monoclinic CrTi2Te6 (C2/m, no. 12) by r2SCAN+rVV10 → size of the spin moment per chromium atom with spin-orbit interaction included 3.00 μB
hexagonal Ni3ZnSi2 (P6/mmm, no. 191) by r2SCAN meta-GGA → average Bader volume of Ni 12.1 Å3, average Bader volume of Zn 14.2 Å3, average Bader volume of Si 13.3 Å3
PON3F2 (P-1) by HSE06 hybrid DFT → calculated band gap E_g 6.38 eV
tetragonal Sc2PtCu (P4/mmm, no. 123) by r2SCAN meta-GGA → E_f -0.82 eV atom⁻¹